When interstitial hydrogen close to the interface of nitridated SiO2 on the polar faces of 4H-SiC (depth 1.1 Å in a-SiO2 from interface 1, Si-face 4H-SiC(0001)/nitrided SiO2, binds to 1 C in charge state +2 and to 1 Si in charge state -1) is calculated with hybrid DFT (HSE06) (remark: one site in one model; one charge is only metastable; includes a wider rearrangement of the stack; this method missed its lab check; includes rebonding), the Franck–Condon level for +2 → +1 above the valence band top of 4H-SiC is 1.60 eV, the Franck-Condon shift in the final state of the +2 → +1 charge transition is 1.86 eV and the configuration coordinate displacement ΔQ for the +2/+1 transition is 6.1 amu^½ Å.
When a missing O atom near the interface of Al2O3 with 4H-SiC(0001) (4H-SiC(0001)/a-Al2O3, Si face, interface 1, 5.4 Å into a-Al2O3, site coordinated by 3 Al) is calculated with hybrid DFT (HSE06) (remark: one site in one model; a metastable level; includes a wider rearrangement of the stack; a lower structure may be missing; this method missed its lab check; includes rebonding), the Franck–Condon level for +2 → +1 above the valence band top of 4H-SiC is 2.85 eV, the Franck-Condon shift in the final state of the +2 → +1 charge transition is 1.84 eV and the configuration coordinate displacement ΔQ for the +2/+1 transition is 13.6 amu^½ Å.